PtNi₅Sn₂ (I4/mmm), lead at the tin position, on 1 of 8 sublattice sites / r2SCAN+SOC / density of states within about 0.4 eV of the Fermi energy 0.692 states/eV per atom
Y2AgGa9 (P4/mmm), neutral Ag-on-Y antisite, 24-atom cell / HSE06 / density of states within about 0.4 eV of the Fermi energy 0.300 states/eV per atom
Ni₃GaTe₂, tin at the gallium position in a sheet, dopant: Sn, 25% / HSE06 / density of states within about 0.4 eV of the Fermi energy 0.412 states/eV per atom
Zr₆Ti₁₂O (R-3m), neutral interstitial hydrogen, simulation box of 38 atoms / r2SCAN+SOC / density of states within about 0.4 eV of the Fermi energy 1.057 states/eV per atom